Computed values

Crystal	Case	Method	Remark	Minimum Al–Ru bond length [angstrom]	Longest Al-Ru bond distance [angstrom]	Minimum Al–Al bond length [angstrom]	d_max(Al–Al) [angstrom]	Al–Cl bond length to the adsorbate [angstrom]
bare RuAl(110)	surface Al atom (bonded to 6 Ru and 3 Al, and to Cl of the adsorbate; level with the adsorbate-free surface's top heavy atom; one of 3 alike) beside reacted SiMeCl3 (split into CH3Si (on Al and Ru) and 3 × Cl (on Al and Ru)), coverage 1.00 per nm²	r2SCAN+rVV10	other products may be lower	2.51	2.68	2.90	2.98	2.42